{"compound": "CsK2Au3Sb2", "space_group": "R-3m", "system": "interstitial P", "method": "the study of a defect (r2SCAN+rVV10, against HSE06's band edges, with one trapped carrier's self-interaction removed)", "defect formation energy for a midgap Fermi level, minimized over the allowed atomic chemical potentials [eV]": 1.71, "interstitial formation energy at mid-gap (elemental reference) [eV]": 1.49}
{"compound": "Ge₃KTe₄", "space_group": "No. 65", "method": "r2SCAN+rVV10", "crystallographic density Dx [g/cc]": 5.59, "energy relative to competing phases [meV atom⁻¹]": 154, "cohesive energy Ec [eV atom⁻¹]": 3.06, "DOS(EF) [per eV per atom]": 0.43}
{"compound": "spinel magnesium scandium selenide", "method": "derived from HSE06, and from the study of doping limits (r2SCAN, against HSE06's band edges)", "energy span from the hole-doping limit to the electron-doping limit [eV]": 2.39}
{"compound": "NdCu9Sn4", "space_group": "I4/mcm", "system": "(114) surface", "method": "r2SCAN", "γ_surf [J m-2]": 1.1}